Calculated properties

| formula | space group | method | reflectance (450 nm) [%] | reflectance (550 nm) [%] | reflectance (633 nm) [%] | reflectance (650 nm) [%] |
|---|---|---|---|---|---|---|
| orthorhombic Sr<sub>2</sub>PdCuIn<sub>4</sub> | Amm2 | DFT (r2SCAN) | 55 | 55 | 52 | 52 |
| orthorhombic NbNi<sub>4</sub>In | Cmcm | DFT (r2SCAN) | 62 | 62 | 61 | 62 |
| monoclinic Y<sub>3</sub>PdTe<sub>2</sub> | C2/m | r2SCAN+rVV10 | 34 | 27 | 25 | 24 |
| tetragonal LaIr<sub>2</sub>SnP | P4/nmm | DFT (r2SCAN) | 43 | 50 | 46 | 46 |
| NbPtGa2 | P4/mmm | DFT (r2SCAN) | 50 | 52 | 52 | 51 |
| pyrite-type NiAs2 | Pa-3 | DFT (r2SCAN) | 61 | 61 | 60 | 60 |
| hexagonal Sc<sub>2</sub>Fe<sub>3</sub>Sn | P6<sub>3</sub>/mmc | DFT (r2SCAN) | 52 | 51 | 55 | 57 |
| monoclinic Pd<sub>4</sub>CuSn | C2/m | DFT (r2SCAN) | 52 | 57 | 61 | 63 |
| rhombohedral CaRh<sub>4</sub>O<sub>8</sub> | R-3m | DFT (r2SCAN) | 27 | 21 | 16 | 15 |
| orthorhombic Cu<sub>6</sub>ZnAl<sub>5</sub> | Immm | DFT (r2SCAN) | 74 | 71 | 70 | 70 |
| orthorhombic Sr<sub>2</sub>MgNi<sub>2</sub> | Immm | DFT (r2SCAN) | 55 | 57 | 55 | 55 |
| Ni5SnS2 | I4/mmm | r2SCAN+rVV10 | 58 | 56 | 60 | 60 |
| monoclinic Y<sub>6</sub>Sb<sub>2</sub>Te<sub>3</sub>Se | C2/m | r2SCAN+rVV10 | 29 | 23 | 21 | 21 |
| tetragonal CaY<sub>2</sub>Pd<sub>9</sub> | P4/mmm | DFT (r2SCAN) | 52 | 49 | 41 | 41 |
| trigonal Mo<sub>2</sub>Al | P-3m1 | DFT (r2SCAN) | 60 | 55 | 51 | 51 |
| tetragonal ThSiSe | I4/mmm | DFT (r2SCAN) | 40 | 35 | 31 | 31 |